{"formula": "BaAu2SnS4", "sg": "C2221", "xc": "HSE06 with spin-orbit coupling where it matters, over all directions", "conduction-band effective mass [m_e]": 0.41}
{"formula": "In2Te5", "sg": "C2/c", "xc": "r2SCAN, over all directions", "conduction-band effective mass [m_e]": 0.65}
{"formula": "Sr₂Ca(PO₄)₂", "sg": "No. 166", "xc": "r2SCAN, without spin-orbit coupling, over all directions", "conduction-band effective mass [m_e]": 0.54}
{"formula": "CsTlSiS₃", "sg": "No. 12", "xc": "r2SCAN+rVV10, without spin-orbit coupling, over all directions", "conduction-band effective mass [m_e]": 1.18}
{"formula": "BaYAgTe₃", "sg": "No. 63", "xc": "HSE06 with spin-orbit coupling where it matters, over all directions", "conduction-band effective mass [m_e]": 0.54}
{"formula": "Cu₂ZnGeTeS₃", "sg": "No. 1", "case": "carriers: electrons", "xc": "HSE06 with spin-orbit coupling where it matters, over all directions", "conduction-band effective mass [m_e]": 0.29}
{"formula": "Tl₂SnSb₂S₆", "sg": "No. 147", "xc": "HSE06 with spin-orbit coupling where it matters", "conduction-band effective mass [m_e]": 0.39}
{"formula": "In₂GeS", "sg": "No. 122", "xc": "HSE06 with spin-orbit coupling where it matters, over all directions", "conduction-band effective mass [m_e]": 0.06}